First-principles data

We ran r2SCAN, for the best-conducting or the mean polarisation on CaCo2B2 in Fddd (remark: above a zero of ε1 at 0.30 eV that is too damped to count) and found that its lowest plasmon energy for the electric field along the most conductive direction or averaged over directions is 13.09 eV.

When LuSi2 in P6/mmm is calculated with r2SCAN+rVV10, for the best-conducting or the mean polarisation, the lowest plasmon energy for the electric field along the most conductive direction or averaged over directions is 16.97 eV.